Computed values

| Compound | Symmetry | Case | Functional | Remark | Result |
|---|---|---|---|---|---|
| Sc9Ti16N30 | C2/m | - | r2SCAN | - | net magnetic moment μ 0.00 Bohr magnetons per atom |
| K₃LiGe₂Si₂ | Pnma | - | r2SCAN | - | net magnetic moment μ 0.00 Bohr magnetons per atom |
| Fe₆GaGe | P-6m2 | - | r2SCAN | - | maximum magnetic moment on an individual atom 2.66 μ_B; saturation magnetization 1.81 T; Fermi-level spin polarization magnitude 23 %; energy by which FM order is favored over the best competing order 61 meV per magnetic atom |
| Cu₂HfO₃ | P-1 | - | r2SCAN | - | volume 12.0 Å3/atom |
| Cu₅GaO₄ | C2 | - | r2SCAN | - | net magnetic moment μ 0.00 Bohr magnetons per atom |
| Al₆MoO₁₂(11-26) surface | R-3 | - | r2SCAN | - | surface energy σ 1.62 J/m² |
| ScSbF₆ | Pna2₁ | - | r²SCAN+rVV10 | - | net magnetic moment μ 0.00 Bohr magnetons per atom |
| Ca3AsP | Ibca | - | r2SCAN | - | B0 40 GPa |
| Bi₂CoSnO₆ | P2₁/c | - | r²SCAN+U+rVV10 | - | formation energy with respect to competing phases 26 meV atom⁻¹ |
| VCr₂CAs | Cmcm | - | r2SCAN | - | shear modulus μ 88 GPa; elastic modulus (E) 219 GPa |
| Na₃Mg₃Hf₇TaN₁₄ | R3 | - | PBEsol | - | shear modulus μ 141 GPa; elastic modulus (E) 339 GPa |
| Ac₂InWO₃N₃ | R3 | - | r2SCAN | - | crystal density 9.83 g/cc; atomisation energy per atom 6.01 eV atom⁻¹ |
| SrCrCoPdP3 | Cmcm | - | r2SCAN | - | crystal density 5.52 g/cc; formation energy with respect to competing phases 189 meV atom⁻¹; atomisation energy per atom 4.08 eV atom⁻¹; density of states at the Fermi level 0.53 per eV per atom |
| Sr₃VO₅ | I4/mcm | - | r²SCAN+U | the magnetic order is undecided | maximum magnetic moment on an individual atom 0.78 μ_B; saturation magnetization 0.09 T; energy by which FM order is favored over the best competing order 0.0 meV per magnetic atom |
| Fe₆WO₁₂ | R-3 | - | r2SCAN | - | B0 206 GPa |
| Cu₂AgIn₃ | P2₁/c | - | r2SCAN | - | formation energy from the elements -0.04 eV atom⁻¹ |
| Zn₄SiN₄ | Pc | - | r2SCAN | - | net magnetic moment μ 0.00 Bohr magnetons per atom |
| Fr₂Nd₂MgCdPo₆ | P2₁/m | - | r²SCAN+rVV10 | 4f moments left out | net magnetic moment μ 0.00 Bohr magnetons per atom |
| CsRbKAuPb₃Sn(20-1) surface | Pc | - | r²SCAN+rVV10 | may be polar | surface energy σ 0.34 J/m² |
| Sr4TaP | P4/nmm | - | r2SCAN | - | crystal density 3.65 g/cc |
| BaMgB8 | P4mm | - | r2SCAN | - | net magnetic moment μ 0.00 Bohr magnetons per atom |
| Zn2GeO4 | I-42d | - | r²SCAN+U | - | formation energy from the elements -1.82 eV atom⁻¹ |
| Cu₆B₁₂O₂₅ | C2 | - | r²SCAN+U | - | volume 8.7 Å3/atom |
| Fe₃GaSn₂ | P6/mmm | - | r2SCAN | - | maximum magnetic moment on an individual atom 2.47 μ_B; saturation magnetization 0.00 T; Fermi-level spin polarization magnitude 0.00 %; energy by which FM order is favored over the best competing order -15 meV per magnetic atom |
| PI3 | P63 | (10-13) surface | r2SCAN | - | surface energy σ 0.04 J/m² |
| Ba₅Ti₄Ge(BO₃)₁₀ | R-3 | - | r²SCAN+rVV10 | - | B0 108 GPa |
| CrVWO₆ | P-42₁m | - | r²SCAN+U | - | shear modulus μ 100 GPa; elastic modulus (E) 261 GPa |
| BaCr₂RuO₆ | P2/m | - | r²SCAN+U | - | maximum magnetic moment on an individual atom 2.42 μ_B; saturation magnetization 0.08 T; energy by which FM order is favored over the best competing order -31 meV per magnetic atom |
| HfMn₂C₂ | P-1 | - | r2SCAN | - | formation energy from the elements -0.41 eV atom⁻¹ |
| Cs₄Os₂O₃Br₉ | I4/mmm | - | r²SCAN+rVV10 | - | volume 31.9 Å3/atom |
| Li2Al3AsS4 | I-4m2 | - | r2SCAN | - | computed VBM–CBM gap 2.37 eV |
| Mn11W3N14 | C2 | - | r2SCAN | - | volume 12.2 Å3/atom |